Computed values

With SCAN+rVV10, we obtain for Ca6VO8 [Fm-3m] a near-Fermi-level density of states (DOS, window half-width ≈ 0.4 eV) of 0.270 states/eV per atom, a spin polarization ratio near the Fermi energy of 100 % and a maximum atom-resolved spin moment of 1.005 Bohr magnetons.